Computed values

rhombohedral Ba2NiGa [R3m, #160] by r²SCAN+rVV10 -> V_zz(Ni) 3.85 ×10²¹ V/m², Ni quadrupolar asymmetry parameter η_Q 0.35, Ni NQCC (absolute value) 15.1 MHz, highest pure quadrupole resonance frequency of nickel 7.70 MHz, V_zz(Ga) 6.28 ×10²¹ V/m², Ga quadrupolar asymmetry parameter η_Q 0.35
tetragonal YIrCuGe2 [I-4m2, #119] by DFT-r2SCAN -> V_zz(Ir) -11.8 ×10²¹ V/m², Ir quadrupolar asymmetry parameter η_Q 0.00, Ir NQCC (absolute value) 232 MHz, highest pure quadrupole resonance frequency of iridium 116 MHz
orthorhombic Y3MgRhIr2Sn2 [Amm2, #38] by DFT-r2SCAN -> V_zz(Ir) 30.0 ×10²¹ V/m², Ir quadrupolar asymmetry parameter η_Q 0.82, Ir NQCC (absolute value) 592 MHz, highest pure quadrupole resonance frequency of iridium 328 MHz
orthorhombic Hf3NiIr2Zn2Al [Amm2, #38] by DFT-r2SCAN -> V_zz(Ir) 31.6 ×10²¹ V/m², Ir quadrupolar asymmetry parameter η_Q 0.10
orthorhombic K3AuGe4 [Pmmn, #59] by DFT-r2SCAN -> V_zz(Au) -46.7 ×10²¹ V/m², Au quadrupolar asymmetry parameter η_Q 0.12, Au NQCC (absolute value) 618 MHz, highest pure quadrupole resonance frequency of gold 310 MHz
Ni2RuIrAl4 [R-3m] by DFT-r2SCAN -> V_zz(Ir) 2.76 ×10²¹ V/m², Ir quadrupolar asymmetry parameter η_Q 0.00, Ir NQCC (absolute value) 54.5 MHz, highest pure quadrupole resonance frequency of iridium 27.3 MHz
tetragonal WFe2Ir [I-4m2, #119] by DFT-r2SCAN -> V_zz(Ir) -5.49 ×10²¹ V/m², Ir quadrupolar asymmetry parameter η_Q 0.00, Ir NQCC (absolute value) 108 MHz, highest pure quadrupole resonance frequency of iridium 54.1 MHz
orthorhombic Mg2RhIrSn4 [Amm2, #38] by DFT-r2SCAN -> V_zz(Ir) -3.80 ×10²¹ V/m², Ir quadrupolar asymmetry parameter η_Q 0.10, Ir NQCC (absolute value) 75.0 MHz, highest pure quadrupole resonance frequency of iridium 37.5 MHz
tetragonal LaPtGa2Al4 [P4/mmm, #123] by DFT-r2SCAN -> V_zz(Pt) 11.0 ×10²¹ V/m², Pt quadrupolar asymmetry parameter η_Q 0.00
trigonal CaIr2O6 [P-31m, #162] by DFT-r2SCAN -> V_zz(Ir) 6.53 ×10²¹ V/m², Ir quadrupolar asymmetry parameter η_Q 0.48
tetragonal Sc2Pt2Zn [P4/mbm, #127] by DFT-r2SCAN -> V_zz(Pt) 16.8 ×10²¹ V/m², Pt quadrupolar asymmetry parameter η_Q 0.27
Rb2AuF [Pnma] by r²SCAN+rVV10 -> V_zz(Au) -2.46 ×10²¹ V/m², Au quadrupolar asymmetry parameter η_Q 0.21, Au NQCC (absolute value) 32.6 MHz, highest pure quadrupole resonance frequency of gold 16.4 MHz
orthorhombic VIr2Al8 [Immm, #71] by DFT-r2SCAN -> V_zz(Ir) -18.0 ×10²¹ V/m², Ir quadrupolar asymmetry parameter η_Q 0.37, Ir NQCC (absolute value) 355 MHz, highest pure quadrupole resonance frequency of iridium 181 MHz
BaYAu2 [P4/mmm] by DFT-r2SCAN -> V_zz(Au) -7.06 ×10²¹ V/m², Au quadrupolar asymmetry parameter η_Q 0.00, Au NQCC (absolute value) 93.4 MHz, highest pure quadrupole resonance frequency of gold 46.7 MHz
hexagonal LaAuSb [P6_3/mmc, #194] by r²SCAN+rVV10 -> V_zz(Au) -6.56 ×10²¹ V/m², Au quadrupolar asymmetry parameter η_Q 0.00, Au NQCC (absolute value) 86.8 MHz, highest pure quadrupole resonance frequency of gold 43.4 MHz
hexagonal Ba3OsN3 [P6_3/m, #176] by DFT-r2SCAN -> V_zz(Os) 31.1 ×10²¹ V/m², Os quadrupolar asymmetry parameter η_Q 0.00
rhombohedral K2Hg(SeO3)2 [R-3m, #166] by DFT-r2SCAN -> V_zz(Hg) -8.64 ×10²¹ V/m², Hg quadrupolar asymmetry parameter η_Q 0.00
BaPtGe [Pnma] by DFT-r2SCAN -> V_zz(Pt) 31.8 ×10²¹ V/m², Pt quadrupolar asymmetry parameter η_Q 0.55
Pt2HfSn [Cmcm] by DFT-r2SCAN -> V_zz(Pt) 17.4 ×10²¹ V/m², Pt quadrupolar asymmetry parameter η_Q 0.61, V_zz(Hf) 19.8 ×10²¹ V/m², Hf quadrupolar asymmetry parameter η_Q 0.45, Hf NQCC (absolute value) 1616 MHz, highest pure quadrupole resonance frequency of hafnium 339 MHz
orthorhombic OsOF5 [Pna2_1, #33] by r²SCAN+rVV10 -> V_zz(Os) -6.39 ×10²¹ V/m², Os quadrupolar asymmetry parameter η_Q 0.03, Os NQCC (absolute value) 133 MHz, highest pure quadrupole resonance frequency of osmium 66.5 MHz
Y2NiPtC [P4/mmm] by DFT-r2SCAN -> V_zz(Pt) 0.89 ×10²¹ V/m², Pt quadrupolar asymmetry parameter η_Q 0.00
rhombohedral HgMnTe2 [R3m, #160] by r²SCAN+rVV10 -> V_zz(Hg) -6.51 ×10²¹ V/m², Hg quadrupolar asymmetry parameter η_Q 0.00, Hg NQCC (absolute value) 60.9 MHz, highest pure quadrupole resonance frequency of mercury 30.5 MHz
monoclinic Sr2Ir2Ge2B [C2/m, #12] by DFT-r2SCAN -> V_zz(Ir) 4.97 ×10²¹ V/m², Ir quadrupolar asymmetry parameter η_Q 0.26
LaYIrGa [Amm2] by DFT-r2SCAN -> V_zz(La) 5.20 ×10²¹ V/m², La quadrupolar asymmetry parameter η_Q 0.27, La NQCC (absolute value) 25.9 MHz, highest pure quadrupole resonance frequency of lanthanum 5.51 MHz
tetragonal Mg2AuIn8 [P4/mmm, #123] by DFT-r2SCAN -> V_zz(Au) 1.48 ×10²¹ V/m², Au quadrupolar asymmetry parameter η_Q 0.00, Au NQCC (absolute value) 19.6 MHz, highest pure quadrupole resonance frequency of gold 9.80 MHz
orthorhombic Ce3AuS6 [Cmc2_1, #36] by DFT-r2SCAN -> V_zz(Au) -10.2 ×10²¹ V/m², Au quadrupolar asymmetry parameter η_Q 0.39, Au NQCC (absolute value) 135 MHz, highest pure quadrupole resonance frequency of gold 69.3 MHz
BaSr2LaIr [P4/mmm] by DFT-r2SCAN -> V_zz(Ba) 0.39 ×10²¹ V/m², Ba quadrupolar asymmetry parameter η_Q 0.00, Ba NQCC (absolute value) 2.24 MHz, highest pure quadrupole resonance frequency of barium 1.12 MHz, Sr quadrupolar asymmetry parameter η_Q 0.18
tetragonal CaLa2Au2 [P4/mbm, #127] by DFT-r2SCAN -> V_zz(Au) 19.2 ×10²¹ V/m², Au quadrupolar asymmetry parameter η_Q 0.31, Au NQCC (absolute value) 254 MHz, highest pure quadrupole resonance frequency of gold 129 MHz
tetragonal ScCoPt2 [P4/mmm, #123] by DFT-r2SCAN -> V_zz(Pt) 23.5 ×10²¹ V/m², Pt quadrupolar asymmetry parameter η_Q 0.65
orthorhombic LaZn [Cmcm, #63] by DFT-r2SCAN -> V_zz(La) 7.36 ×10²¹ V/m², La quadrupolar asymmetry parameter η_Q 0.16, La NQCC (absolute value) 36.6 MHz, highest pure quadrupole resonance frequency of lanthanum 7.83 MHz
tetragonal TiRuIr2 [P4/mmm, #123] by DFT-r2SCAN -> V_zz(Ru) 0.85 ×10²¹ V/m²
monoclinic Y2IrGa6 [C2/m, #12] by DFT-r2SCAN -> V_zz(Ir) 8.13 ×10²¹ V/m², Ir quadrupolar asymmetry parameter η_Q 0.01, Ir NQCC (absolute value) 160 MHz, highest pure quadrupole resonance frequency of iridium 80.2 MHz